When (111) cleavage through a layer of substitutional Li on Cu sites in cubic Cu (Fm-3m, cubic) (lithium sheet concentration 4.52/nm², equivalent to 1 in every 4 primitive planar cells, neutral supercell, split at an interlayer distance of 2.06 Å) is calculated with r2SCAN meta-GGA (remark: not checked against measurements), the rigid ΔW<sub>sep</sub> per Li atom (doped minus pure crystal) is -0.19 eV, the σ<sub>max</sub> of the rigid traction–separation curve is 20.6 GPa and the relative change in cohesive strength (peak traction) vs. the pure crystal is -7.5 %.
When tetragonal Sr<sub>2</sub>Cu<sub>6</sub>P<sub>5</sub> (I4/mmm, tetragonal) (r2SCAN lattice parameters and atomic positions) is calculated with DFT (PBEsol), the resistivity–mean free path product for transport along a, constant-λ approximation is 25.2 ×10⁻¹⁶ Ω m², the c-axis ρ₀λ figure of merit in the constant-mean-free-path approximation is 33.9 ×10⁻¹⁶ Ω m² and the ρ<sub>0λ</sub> from the directionally averaged conductivity in the constant-mean-free-path approximation is 27.5 ×10⁻¹⁶ Ω m².
We ran RPBE on rescaled PBEsol geometries on a kink site along the close-packed B step edge, with a triangular microfacet, on the (111) face of cubic Ir (Fm-3m, cubic) (using the kinked (13 15 7) surface without reconstruction, kink separation 9.5 Å, terraces of width 7.8 Å) (remark: the same calculation in r2SCAN+rVV10 missed its lab check; not converged with the slab's thickness or the k-mesh) and found that its kink creation energy is 304 meV, its mean thermal kink spacing x<sub>0</sub> (independent-kink estimate, 25 °C) is 19000 nm, its mean thermal kink spacing x<sub>0</sub> (independent-kink estimate, 200 °C) is 240 nm and its mean thermal kink spacing x<sub>0</sub> (independent-kink estimate, 400 °C) is 26 nm.
When a Hf atom (in C6H18HfN3; bonded to 3 N, and to 3 N of the surface) of the adsorbed product of the step N-H* + Hf(NMe2)4 → N-Hf(NMe2)3* + HNMe2 on NH-terminated TiN(111) (1 ML of NH on the sites of the next N layer) (areal coverage of 1.08 per square nanometer) is calculated with PBEsol ΔSCF on r²SCAN+rVV10 geometries (remark: not checked against measurements; an idealized termination; the product may have lower forms; less sure for a transition metal in a compound), the core-level Hf 4f7/2 binding-energy shift (relative to Hf bonded to 4 N in gaseous Hf(NMe2)4, after adding the adsorbate-free surface's work function) is -2.12 eV.